Sn on Ga's site next to a vacancy of Ga in zinc-blende GaAs (F-43m) (charge 0, spin 1, about Cs symmetry, nucleus: As with 4 Ga at 2.45 to 2.47 Å, 7.87 Å from the atom with the most spin, mean of 2 alike) was studied in PBEsol on HSE06 geometries (remark: probably depends on the cell's size), where its ⁷⁵As NQCC equals 11.1 MHz and its Voronoi atomic spin population ρ equals 0.039 electrons.